Simulation summary

rev-vdW-DF2 run on uncovered (101̄0) surface of hexagonal wurtzite-type ZnO, ordered monolayer of the sulfonic acid C6H6O3S (R-SO3H → RSO3* + H*, R = phenyl, H* on a surface anion), molecular coverage 2.98 nm⁻², 1 per periodic cell (remark: this kind of calculation missed its lab check) finished: adlayer thickness from the outermost atom of the uncoated surface to that of the adsorbates, disregarding hydrogen = 5.8 Å
rev-vdW-DF2 run on bare rutile TiO2(110), ordered monolayer of the carboxylic acid C12H24O3 (R-COOH → RCOO* + H*, R = 11-hydroxyundecyl, H* on a surface anion), 3.49 molecules per nm², 2 per cell (remark: this kind of calculation missed its lab check; sensitive to the slab's thickness) finished: adlayer thickness from the outermost atom of the uncoated surface to that of the adsorbates, disregarding hydrogen = 11.0 Å
rev-vdW-DF2 run on unmodified aluminum (111), ordered monolayer of the phosphonic acid C10H6F17O3P (R-PO(OH)2 → RPO3* + H2, R = 1H,1H,2H,2H-perfluorodecyl), molecular coverage 2.9 nm⁻², 1 per periodic cell (remark: this kind of calculation missed its lab check) finished: adlayer thickness from the outermost atom of the uncoated surface to that of the adsorbates, disregarding hydrogen = 13.1 Å
rev-vdW-DF2 run on unmodified palladium (111), ordered monolayer of the thiol C10H5F17S (R-SH → RS* + ½ H2, R = 1H,1H,2H,2H-perfluorodecyl), molecular coverage 3.81 nm⁻², 1 per periodic cell (remark: this kind of calculation missed its lab check; r2SCAN+rVV10's magnetism here may be an artefact) finished: adlayer thickness from the outermost atom of the uncoated surface to that of the adsorbates, disregarding hydrogen = 15.5 Å
rev-vdW-DF2 run on bare RuO2(110), ordered monolayer of the carboxylic acid C5H10O2 (R-COOH → RCOO* + H*, R = butyl, H* on a surface anion), 3.4 molecules per nm², 2 per cell (remark: this kind of calculation missed its lab check; r2SCAN+rVV10's magnetism here may be an artefact; without spin, though the layer may be magnetic) finished: adlayer thickness from the outermost atom of the uncoated surface to that of the adsorbates, disregarding hydrogen = 3.9 Å
rev-vdW-DF2 run on uncoated AlN(101̄0) substrate, ordered monolayer of the amine C8H19N (R-NH2 → RNH2*, R = octyl), molecular coverage 2.59 nm⁻², 2 per periodic cell (remark: this kind of calculation missed its lab check; protons moved, so the layer isn't quite the equation's product) finished: adlayer thickness from the outermost atom of the uncoated surface to that of the adsorbates, disregarding hydrogen = 6.6 Å
rev-vdW-DF2 run on unmodified ruthenium (0001), ordered monolayer of the phosphonic acid C6H2F5O3P (R-PO(OH)2 → RPO3H* + ½ H2, R = pentafluorophenyl), molecular coverage 3.17 nm⁻², 2 per periodic cell (remark: this kind of calculation missed its lab check) finished: adlayer thickness from the outermost atom of the uncoated surface to that of the adsorbates, disregarding hydrogen = 8.7 Å
rev-vdW-DF2 run on clean h-La₂O₃(0001) surface, ordered monolayer of the carboxylic acid C11H5F17O2 (R-COOH → RCOO* + H*, R = 1H,1H,2H,2H-perfluorodecyl, H* on a surface anion), molecular coverage 3.74 nm⁻², 2 per periodic cell (remark: this kind of calculation missed its lab check; includes a rearrangement of the surface) finished: adlayer thickness from the outermost atom of the uncoated surface to that of the adsorbates, disregarding hydrogen = 15.6 Å